DFT results

r2SCAN+U fit to orders run on CuPtO2 in Pmna, transition: Néel finished: mean-field Néel temperature by the fit to orders = 85 K, Curie-Weiss temperature by the fit to orders = -85 K, magnon bandwidth by the fit to orders = 44 meV, magnon speed by the fit to orders = 15.5 km/s